We ran DFT-HSE06 on an interface-adjacent O vacancy in the SiO2/4H-SiC(1-100) heterostructure (distance to interface 1 = 3.1 Å, in a-SiO2, Si coordination number 2) (remark: one site in one model; shallow levels aren't counted) and found that its stable charge across the gap of 4H-SiC is 0.00 e.